Simulation summary

Within PET-MAD-S 1.6 (machine-learned potential), Na2HgF6 (Fm-3m) is found to have an enthalpy of formation of -1.8 eV atom⁻¹.
rhombohedral VGaTi$_3$Se$_8$ (R3m, rhombohedral) was studied in PBEsol, where its enthalpy of formation equals -1.0 eV atom⁻¹.
tetragonal MnTl$_2$SiTe$_4$ (I$\bar{4}$2m, tetragonal) was studied in PBEsol, where its enthalpy of formation equals -0.1 eV atom⁻¹.
Within optB88-vdW, ScInS3 (Cmc21) (remark: doubtful: it includes the strain energy of another functional's geometry) is found to have an enthalpy of formation of -1.5 eV atom⁻¹.